Calculations on an O dangling bond (backed by one Ge) near the interface of GeO2 on Ge(110) (1.6 Å into the amorphous GeO2 from interface 1) with TASK (remark: one site in one model; the defect moves or rebonds away from this site; a nearby site is lower; a lower state of another sort isn't counted; its rebonding leaves an atom further out short of a bond; the same calculation in HSE06 missed its lab check) yield an energy of the 0/-1 charge transition level above the valence-band maximum of germanium of 0.54 eV.